Calculated properties

Zr4NiN2 (space group Cmcm), (100) surface, ending in Zr4NiN2 over Zr4NiN2
functional: r²SCAN
E$_{surf}$: 2.30 J m⁻²

tetragonal Bi1 O2 Tb2(001) (space group I4/mmm), terminated by half a layer of Bi over Tb
functional: r²SCAN
E$_{surf}$: 1.04 J m⁻²

tetragonal O6 Sc1 Sn1 Ta1(100) (space group P4$_{2}$nm), terminated by 3 O over ScSnTa
functional: r²SCAN
E$_{surf}$: 1.32 J m⁻²

orthorhombic Al2 Eu1 Ge1(210) (space group Pnma), terminated by Al over Ge
functional: r²SCAN
E$_{surf}$: 0.80 J m⁻²

HoCu4Ag (space group F-43m), (110) surface, ending in half a plane of Cu over HoCu2Ag
functional: r²SCAN
E$_{surf}$: 1.66 J m⁻²

TbZnSn (space group P63/mmc), (0001) surface, ending in half a plane of Tb over Sn
functional: r²SCAN
E$_{surf}$: 1.28 J m⁻²

pyrite-type zinc diselenide(110), terminated by Se over Zn$_{2}$Se$_{2}$
functional: r²SCAN
E$_{surf}$: 0.43 J m⁻²

tetragonal Nb3 Ru4 Ta1(104) (space group P4/mmm), terminated by 2 Ru over TaNb$_{3}$
functional: r²SCAN
E$_{surf}$: 2.06 J m⁻²

orthorhombic Al1 C1 Nb3(130) (space group Cmcm), terminated by Al over 3 Nb
functional: r²SCAN
E$_{surf}$: 2.27 J m⁻²

tetragonal ZnSnP$_{2}$ (zinc tin diphosphide) (space group P$\bar{4}$m2), (001) facet, terminated by half a layer of Zn over P
functional: r²SCAN
E$_{surf}$: 0.73 J m⁻²

monoclinic As2 O12 S3(010) (space group P2$_{1}$/c), terminated by O (out of AsO$_{3}$) over SO (out of SO$_{4}$), O (out of SO$_{3}$), AsO$_{2}$ (out of AsO$_{3}$), half a layer of As$_{2}$O$_{2}$, O (out of AsO$_{3}$), SO, SO$_{2}$ (out of SO$_{3}$), 3 O (out of SO$_{4}$), SO$_{4}$, SO$_{3}$, SO, AsO$_{2}$ (out of AsO$_{3}$) and As$_{2}$O$_{2}$
functional: r2SCAN+rVV10
E$_{surf}$: 0.22 J m⁻²

monoclinic Li$_{2}$O$_{2}$ (dilithium peroxide) (space group C2/m), (20$\bar{1}$) facet, terminated by Li over O
functional: r²SCAN
E$_{surf}$: 0.69 J m⁻²

Cs6GaSb3 (space group P21/m), (10-1) surface, ending in Cs over 2 Cs, Sb, Cs and 2 Sb
functional: r2SCAN+rVV10
E$_{surf}$: 0.24 J m⁻²

cubic Cu3 Sb4 Y3(110) (space group I$\bar{4}$3d), terminated by half a layer of Sb over YCu
functional: r²SCAN
E$_{surf}$: 1.11 J m⁻²

tetragonal C1 N1 Ta2(100) (space group P4/mmm), terminated by half a layer of TaC over TaN
functional: r²SCAN
E$_{surf}$: 1.94 J m⁻²

MgCdTe2 (space group P3m1), (11-20) surface, ending in MgCdTe2 over MgCdTe2
functional: r2SCAN+rVV10
E$_{surf}$: 0.39 J m⁻²